{"compound": "beta-SiC", "system": "ruthenium substituting for silicon (RuSi), neutral", "method": "r2SCAN + T-matrix and Boltzmann transport", "remark": "this method missed its lab check; may not be converged in the phonon mesh", "concentration of defects at which the phonon thermal conductivity at 300 K falls by 10% [cm^-3]": 2.1e+18, "concentration of defects at which the phonon thermal conductivity at 300 K falls by 50% [cm^-3]": 6.9e+19}
{"compound": "rock-salt MgO", "system": "scandium substituting for magnesium (ScMg), charge +1, no free-carrier scattering", "method": "PBEsol (partly with r2SCAN force constants) + T-matrix and Boltzmann transport", "remark": "the same calculation in r2SCAN missed its lab check on dopants that give free carriers; the defect's scattering is probably a little low", "concentration of defects at which the phonon thermal conductivity at 300 K falls by 10% [cm^-3]": 9.2e+19}
{"compound": "zinc-blende BP", "space_group": "F-43m", "system": "interstitial Si, neutral", "method": "r2SCAN + T-matrix and Boltzmann transport", "remark": "this method missed its lab check", "concentration of defects at which the phonon thermal conductivity at 300 K falls by 10% [cm^-3]": 1.8e+18, "concentration of defects at which the phonon thermal conductivity at 300 K falls by 50% [cm^-3]": 3.4e+19}
{"compound": "zinc-blende InP", "space_group": "F-43m", "system": "C on P's site, charge -1, no free-carrier scattering", "method": "r2SCAN + T-matrix and Boltzmann transport", "remark": "this method missed its lab check on dopants that give free carriers; the defect's scattering is probably a little low", "concentration of defects at which the phonon thermal conductivity at 300 K falls by 10% [cm^-3]": 1.4e+19, "concentration of defects at which the phonon thermal conductivity at 300 K falls by 50% [cm^-3]": 2.3e+20}
{"compound": "ZnInGaO4", "space_group": "R3m", "system": "Er on Zn's site, ordered model, charge +1, no free-carrier scattering, averaged over directions", "method": "PBEsol (partly with r2SCAN force constants) + T-matrix and Boltzmann transport", "remark": "the same calculation in r2SCAN missed its lab check on dopants that give free carriers; the defect's scattering is probably a little low; the real, disordered material conducts heat much less well", "concentration of defects at which the phonon thermal conductivity at 300 K falls by 10% [cm^-3]": 2.1e+19, "concentration of defects at which the phonon thermal conductivity at 300 K falls by 50% [cm^-3]": 5.6e+20}
{"compound": "zinc-blende GeSi", "space_group": "F-43m", "system": "Fe on Ge's site, ordered model, charge -1, 1 unpaired electron, no free-carrier scattering", "method": "r2SCAN + T-matrix and Boltzmann transport", "remark": "this method missed its lab check on dopants that give free carriers; leaves out scattering by the defect's spin or reorientation; rough, as its electronic state depends on the k-points; the real, disordered material conducts heat much less well", "concentration of defects at which the phonon thermal conductivity at 300 K falls by 10% [cm^-3]": 5.1e+17, "concentration of defects at which the phonon thermal conductivity at 300 K falls by 50% [cm^-3]": 1.6e+19}
{"compound": "c-Si", "system": "interstitial boron (B_{i}), charge +1, no free-carrier scattering", "method": "PBEsol (partly with r2SCAN force constants) + T-matrix and Boltzmann transport", "remark": "the same calculation in r2SCAN missed its lab check on dopants that give free carriers; from a small supercell, whose images affect the defect strongly", "concentration of defects at which the phonon thermal conductivity at 300 K falls by 10% [cm^-3]": 2e+19, "concentration of defects at which the phonon thermal conductivity at 300 K falls by 50% [cm^-3]": 5.1e+20}
{"compound": "corundum (Al2O3)", "system": "germanium substituting for aluminum (GeAl), charge -1, no free-carrier scattering, averaged over directions", "method": "r2SCAN + T-matrix and Boltzmann transport", "remark": "this method missed its lab check on dopants that give free carriers; the defect's scattering is probably a little low", "concentration of defects at which the phonon thermal conductivity at 300 K falls by 10% [cm^-3]": 2.2e+19, "concentration of defects at which the phonon thermal conductivity at 300 K falls by 50% [cm^-3]": 3.8e+20}